{"formula": "3C-SiC (space group F-43m) with 1.56% of the C atoms replaced by Pb (7.6×10²⁰ cm⁻³)", "case": "periodic charge-neutral doping, pristine r2SCAN lattice constants, SOC not included", "xc": "LAK on r²SCAN geometries", "remark": "not checked against measurements", "ΔE of the lowest split CBM level (doped minus undoped) [eV]": -0.298, "unfolded spectral weight of the lowest component of the split conduction band minimum [%]": 31, "ΔEC on doping, 2nd-lowest sublevel of the split edge [eV]": 0.065, "spectral weight of the second-lowest level of the split conduction band edge [%]": 65}
{"formula": "GaP (F-43m) with Ge replacing 3.12% of the Ga atoms (7.7×10²⁰ cm⁻³)", "case": "periodic charge-neutral doping, pristine r2SCAN lattice constants, SOC not included", "xc": "r²SCAN", "remark": "not checked against measurements; its carriers are neither clearly free nor bound; the conduction band edge is ill-defined", "ΔE of the lowest split CBM level (doped minus undoped) [eV]": -0.143, "unfolded spectral weight of the lowest component of the split conduction band minimum [%]": 59, "ΔEC on doping, 2nd-lowest sublevel of the split edge [eV]": 0.029, "spectral weight of the second-lowest level of the split conduction band edge [%]": 33}
{"formula": "Se_N-doped cubic BN (F-43m) at 1.56% N-site occupancy (1.3×10^21 cm^-3)", "case": "periodic charge-neutral doping, pristine r2SCAN lattice constants, SOC not included", "xc": "HSE06 on r²SCAN geometries", "remark": "not checked against measurements", "ΔE of the lowest split CBM level (doped minus undoped) [eV]": -0.330, "unfolded spectral weight of the lowest component of the split conduction band minimum [%]": 32, "ΔEC on doping, 2nd-lowest sublevel of the split edge [eV]": -0.115, "spectral weight of the second-lowest level of the split conduction band edge [%]": 66}
{"formula": "SiGe (F-43m) with Se replacing 3.12% of the Si atoms (7.3×10²⁰ cm⁻³)", "case": "ordered alloy, periodic neutral dopants on -43m-symmetry sites, pristine r2SCAN cell, no SOC", "xc": "LAK on r²SCAN geometries", "remark": "not checked against measurements; its carriers are neither clearly free nor bound; the conduction band edge is ill-defined", "ΔE of the lowest split CBM level (doped minus undoped) [eV]": -0.314, "unfolded spectral weight of the lowest component of the split conduction band minimum [%]": 34, "ΔEC on doping, 2nd-lowest sublevel of the split edge [eV]": -0.016, "spectral weight of the second-lowest level of the split conduction band edge [%]": 34, "shift ΔE of the third-lowest CBM-derived level upon doping [eV]": 0.179, "percentage spectral weight of the third-lowest split CBM level [%]": 31}
{"formula": "4H-SiC (P63mc) at a substitutional Tl doping level of 7.6×10²⁰/cm³ (1.56% of C lattice sites)", "case": "uncharged dopants in a regular array, each on a hexagonal site next to 4 silicon atoms, r2SCAN lattice as before doping, 3m symmetry at the dopant, SOC ignored", "xc": "TASK on r²SCAN geometries", "remark": "not checked against measurements; another form is close in energy, and other methods may prefer it", "shift due to doping of the lowest-lying minority-spin state of the split conduction band minimum (CBM) [eV]": -0.169, "weight of the conduction band minimum (CBM) state in its lowest split level, minority spin [%]": 23, "energy shift on doping of the second-lowest component of the split conduction band minimum in the minority-spin channel [eV]": 0.076, "CBM spectral weight in the second lowest of its split levels (minority spin) [%]": 70}